First-principles data

The reaction O-MoCl2(OH)2* + H2O → O-MoCl(OH)3* + HCl (co-reactant's ligand exchange; following O-H* + MoCl5 → O-MoCl4* + HCl and then O-MoCl4* + H2O → O-MoCl3(OH)* + HCl and then O-MoCl3(OH)* + H2O → O-MoCl2(OH)2* + HCl; the grafted Mo is bonded to one O of the surface) on α-cristobalite SiO2(101) terminated by 4.9 non-geminal single silanol groups per nm² (surface supercell of 1.63 nm²) was studied in transition-state theory on rev-vdW-DF2//r2SCAN+rVV10 (remark: r2SCAN+rVV10 missed its lab check on barriers; a lower path may exist; other bonds change too; the products lie above the transition state), where its decadic logarithm of the rate per available site in 1/s, from the gas phase over the barrier, at 1 Torr and 100 °C equals 1.9, its decadic logarithm of the rate per available site in 1/s, from the gas phase over the barrier, at 1 Torr and 200 °C equals 1.7, its decadic logarithm of the rate per available site in 1/s, from the gas phase over the barrier, at 1 Torr and 300 °C equals 1.7, its decadic logarithm of the rate per available site in 1/s, from the gas phase over the barrier, at 1 Torr and 400 °C equals 1.6, its log₁₀ of the first-order rate constant for reaction from the adsorbed state, in s⁻¹, at 100 °C equals 4.3 and its log₁₀ of the first-order rate constant for reaction from the adsorbed state, in s⁻¹, at 200 °C equals 6.1.

the gas-phase reaction CH4 → CH3 + H was studied in PBE0-D3(BJ), where its bond-breaking enthalpy at 298 K equals 426.1 kJ/mol and its reaction entropy at 298 K and 1 bar equals 123 J/(mol K).